1. bare TiN(100), reaction Mo(cht)(CO)3 → Mo(cht)(CO)2* + CO* (and then CO leaves to the gas; Mo(cht)(CO)3 = tricarbonyl(cycloheptatriene)molybdenum) at a full inhibitor layer of bis(dimethylamino)dimethylsilane (bound by SiMe2(NMe2)2 → SiC4H12N* + C2H6N*; 1.1 per nm²), less one molecule per cell,, 1.78 nm² cell, gas at 10 Pa: transition-state theory on optB88-vdW//r2SCAN+rVV10 (remark: not checked against measurements; a spectator ligand has slipped on or left its metal; with estimated vibrations) log10 of the site-normalised net rate (s⁻¹) at 150 °C, parallel reactions not considered 4.2, log10 of the site-normalised net rate (s⁻¹) at 250 °C, parallel reactions not considered 4.1, log10 of the site-normalised net rate (s⁻¹) at 350 °C, parallel reactions not considered 4.1